Task: estimate the r²SCAN+U result for Bi1 Co1 O4 (I41md, #109).
Answer: volumetric mass density 7.75 g/cc

Q: What does r²SCAN give for ZnMnSnO4 (P4122)?
A: The max. atomic moment is 4.10 μ_B, the magnetization is 0.00 T and the E(lowest non-FM order) − E(FM) is -52 meV per magnetic atom.

Q: What does r²SCAN+rVV10 give for LiNbO2F2 (P21/c)?
A: The bulk elastic modulus is 69 GPa.

Q: What does r²SCAN give for the (20-21) surface of ScPtP (P-62m)?
A: The surface formation energy is 1.25 J/m².

Q: What does r²SCAN give for Hf7 Li1 Si7 Te7 (C2/c, #15)?
A: The cell volume per atom is 23.5 Å³ per atom.

Q: What does r²SCAN+U give for O10 Ti3 W2 (P21/c, #14)?
A: The volumetric mass density is 6.79 g/cc and the energy relative to competing phases is 16 meV per atom.

Q: What does HSE06 give for Al2 Ga1 In1 Te6 (P1, #1)?
A: The formation energy per atom is -0.50 eV/atom.

Task: estimate the r²SCAN result for Li1 Mg9 N20 Zr10 (I-4, #82).
Answer: formation energy per atom -1.56 eV/atom

Q: What does r²SCAN give for the (12-32) surface of Ag4CrSn3Te8 (R-3m)?
A: The surface formation energy is 0.34 J/m².

Task: estimate the r²SCAN+D4 result for Ag2 B1 Pt3 (Cmcm, #63).
Answer: bulk elastic modulus 184 GPa

Q: What does PBEsol give for the (221) facet of L12 titanium trialuminide?
A: The work function is 4.26 eV.

Q: What does r²SCAN give for the (001) facet of Be4 Ni1 Pd3 (P4/mmm, #123) (no spin)?
A: The surface formation energy is 2.03 J/m².

Q: What does r²SCAN give for Ca9 H1 Pt6 (R-3, #148)?
A: The cell volume per atom is 23.1 Å³ per atom.

Q: What does r²SCAN+U give for Fe4 O11 Sr4 (Cmmm, #65)?
A: The bulk elastic modulus is 150 GPa.

Q: What does r²SCAN give for Ba6 O37 V12 (P1, #1)?
A: The magnetic moment is 0.00 μB per atom.

Q: What does r²SCAN+rVV10 give for Cd1 Pd2 Te6 (R-3, #148)?
A: The shear modulus G is 19 GPa and the Young's modulus (Y) is 51 GPa.

Task: estimate the r²SCAN result for Al1 Bi1 O6 W1 (P3, #143).
Answer: shear modulus G 59 GPa and Young's modulus (Y) 145 GPa

Q: What does PET-MAD corrected by r²SCAN, by classical dynamics give for In2 O6 Ti1 Zn1 (Pmmn, #59) (element: O, temperature: 1200, vacancies: 2) (remark: an upper limit)?
A: The log₁₀ of the oxygen self-diffusion coefficient (or its upper limit) from molecular dynamics with a DFT-corrected interatomic potential at 1200 K with 2% of O sites vacant is -8.56 cm²/s and the log₁₀ of the 1200 K O ionic conductivity σ (O vacancy fraction 2%, may be an upper limit) is -3.03 log₁₀ of S/cm.

Task: estimate the r²SCAN result for Bi4 Ca1 O13 Si3 (P63, #173).
Answer: calculated E_g 3.98 eV

Q: What does r²SCAN+rVV10 give for the (110) facet of Pb1 Pt1 Zr1 (F-43m, #216)?
A: The surface formation energy is 1.87 J/m².

Q: What does r²SCAN+rVV10 give for Mg4TeSe3 (Pmn21)?
A: The magnetic moment is 0.00 μB per atom.

Q: What does r²SCAN give for Ac1 P2 Ru2 (I4/mmm, #139)?
A: The volumetric mass density is 8.68 g/cc, the energy relative to competing phases is -130 meV per atom, the cohesive energy per atom is 5.70 eV/atom and the D(E_F) is 0.57 per eV per atom.

Task: estimate the r²SCAN result for Ga1 Ir2 (Pm, #6).
Answer: cell volume per atom 14.1 Å³ per atom

Q: What does r²SCAN+U give for Ge1 O6 Ti1 V1 (P42nm, #102)?
A: The bulk elastic modulus is 232 GPa.